the reaction 3 Al(N(CH3)2)3(g) + 2 NiCp(NO)(g) + 9/2 H2(g) → Ni2Al3(s) + 2 CpH(g) + 3 HN(CH3)2(g) + 6 CH3NCH2(g) + 2 NH3(g) + 2 H2O(g) was studied in ωB97M(2) with measured sublimation enthalpies and rev-vdW-DF2's formation energy of the solid (remark: the same calculation in ωB97M-V missed its lab check), where its ΔHr at 298 K equals 0.98 eV.
Within ωB97M(2) with measured sublimation enthalpies, the reaction CoCp(CO)2(g) + 6 O2(g) → Co(s) + 7 CO2(g) + 5/2 H2(g) (remark: the same calculation in ωB97M-V missed its lab check) is found to have a ΔHr at 298 K of -24.29 eV.
the reaction PtF6(g) + 3 chd(g) → Pt(s) + 3 C6H6(g) + 6 HF(g) (chd: 1,3-cyclohexadiene) was studied in ωB97M(2) with measured sublimation enthalpies (remark: the same calculation in ωB97M-V missed its lab check), where its ΔHr at 298 K equals -11.53 eV.
the reaction NiCp2(g) + 25 O3(g) → Ni(s) + 10 CO2(g) + 25 O2(g) + 5 H2O(g) was studied in CCSD(T) with measured sublimation enthalpies, where its ΔHr at 298 K equals -94.98 eV.
Within CCSD(T) with measured sublimation enthalpies and rev-vdW-DF2's formation energy of the solid, the reaction 3 Al(C2H5)3(g) + Ni(CH2CHCH2)2(g) → NiAl(s) + 2 Al(CH2CHCH2)(C2H5)2(g) + 5 C2H4(g) + 5/2 H2(g) is found to have a ΔHr at 298 K of 1.95 eV.
Within ωB97M(2) with measured sublimation enthalpies and rev-vdW-DF2's formation energy of the solid, the reaction 5 Mo(N(CH3)2)4(g) + 3 SiH4(g) → Mo5Si3(s) + 16 HN(CH3)2(g) + 4 CH3NCH2(g) (remark: the same calculation in ωB97M-V missed its lab check) is found to have a ΔHr at 298 K of -9.19 eV.
Within ωB97M-V with measured sublimation enthalpies and rev-vdW-DF2's formation energy of the solid, Co(CO)3(NO)(g) + 2 SiH2Cl2(g) → CoSi2(s) + 3 CO(g) + NO(g) + 4 HCl(g) (remark: this method missed its lab check) is found to have a ΔHr at 298 K of 1.99 eV.
the reaction 3 Ni(tmeda)Cl2(g) + 7 AlI3(g) → Ni3Al(s) + 6 AlClI2(g) + 3 tmeda(g) + 9/2 I2(g) (tmeda: tetramethylethylenediamine) was studied in CCSD(T) with measured sublimation enthalpies and rev-vdW-DF2's formation energy of the solid, where its ΔHr at 298 K equals 5.94 eV.
the reaction 13 Al(CH3CH(CH2)CH3)3(g) + 9 Cu(P(CH3)3)Cp(g) → Cu9Al4(s) + 9 Al(CH3CH(CH2)CH3)2Cp(g) + 21 CH3C(CH2)CH3(g) + 9 P(CH3)3(g) + 21/2 H2(g) was studied in ωB97M-V with measured sublimation enthalpies and rev-vdW-DF2's formation energy of the solid (remark: this method missed its lab check), where its ΔHr at 298 K equals 6.15 eV.
Within ωB97M-V with measured sublimation enthalpies and rev-vdW-DF2's formation energy of the solid, the reaction Ru(tmm)(CO)3(g) + AlH(CH3)2(g) → RuAl(s) + 2 CH3CCH(g) + 3 CO(g) + 5/2 H2(g) (tmm: trimethylenemethane) (remark: this method missed its lab check) is found to have a ΔHr at 298 K of 2.89 eV.
the reaction Ni(tmeda)Cl2(g) + 11 AlH(CH3)2(g) → NiAl3(s) + 6 Al(CH3)3(g) + 2 Al(CH3)2Cl(g) + tmeda(g) + 11/2 H2(g) (tmeda: tetramethylethylenediamine) was studied in ωB97M-V with measured sublimation enthalpies and rev-vdW-DF2's formation energy of the solid (remark: this method missed its lab check), where its ΔHr at 298 K equals -7.45 eV.
the reaction 1/2 [Cu(Me-amd)]2(g) + 1/2 B2H6(g) → Cu(s) + BH2N(C(CH3)(NCH3))(CH3)(g) + 1/2 H2(g) (Me-amd: N,N'-dimethylacetamidinate) was studied in ωB97M(2) with measured sublimation enthalpies (remark: the same calculation in ωB97M-V missed its lab check), where its ΔHr at 298 K equals -0.72 eV.
the reaction Ru(hfac)2(CO)2(g) + 12 O3(g) + 5 H2(g) → Ru(s) + 6 CO2(g) + 6 CO(g) + 12 O2(g) + 12 HF(g) (hfac: hexafluoroacetylacetonate) was studied in ωB97M(2) with measured sublimation enthalpies (remark: the same calculation in ωB97M-V missed its lab check), where its ΔHr at 298 K equals -49.75 eV.
Within ωB97M(2) with measured sublimation enthalpies and rev-vdW-DF2's formation energy of the solid, the reaction Cu(hfac)(cod)(g) + Al(CH3CH(CH2)CH3)3(g) → CuAl(s) + cod(g) + 1/3 CH3C(CH2)CH3(g) + 14/3 CH2CCH2(g) + 5/3 CO(g) + 1/3 H2O(g) + 6 HF(g) (cod: 1,5-cyclooctadiene, hfac: hexafluoroacetylacetonate) (remark: the same calculation in ωB97M-V missed its lab check) is found to have a ΔHr at 298 K of 9.00 eV.
the reaction Ti(N(CH3)2)2Cl2(g) + 4 SiH4(g) → TiSi2(s) + 2 CH3NCH2(g) + 2 SiH3Cl(g) + 6 H2(g) was studied in ωB97M-V with measured sublimation enthalpies and rev-vdW-DF2's formation energy of the solid (remark: this method missed its lab check), where its ΔHr at 298 K equals 1.49 eV.
the reaction MoCl4(g) + 2 BH3(g) → Mo(s) + 2 BHCl2(g) + 2 H2(g) was studied in ωB97M-V with measured sublimation enthalpies (remark: this method missed its lab check), where its ΔHr at 298 K equals -3.93 eV.